Compound; Space group; System; Method; Remark; γ_surf [J/m^2]
Ti2GaGe3; Amm2; (001) surface; r²SCAN; -; 1.22
L21 Fe2MnGe(331) surface; -; -; r²SCAN; perhaps lowered by a distortion; 1.70
Fe3Co7(201) surface; C2/m, #12; -; r²SCAN; -; 2.70
ordered ZnTe0.125Se0.875(100) surface; F-43m, #216; -; r²SCAN; -; 0.55
CaHg3(0001) surface; P63/mmc, #194; -; r²SCAN; -; 0.54
Heusler Cu2HfAl; Fm-3m; (111) surface; r²SCAN; -; 2.03
Ba3Lu4O9(01-15) surface; R32, #155; -; r²SCAN; -; 1.11
GdCuAs2(102) surface; P4/nmm, #129; -; r²SCAN; -; 0.90
MnFeGa(102) surface; Pnma, #62; -; r²SCAN; -; 1.76
Ca2MgNi16(11-20) surface; R3m, #160; -; r²SCAN; -; 1.86
Ti3V2Ge3(10-12) surface; P63/mcm, #193; -; r²SCAN; -; 2.03
SrGeS3(100) surface; P21/c, #14; -; r2SCAN+rVV10; -; 0.42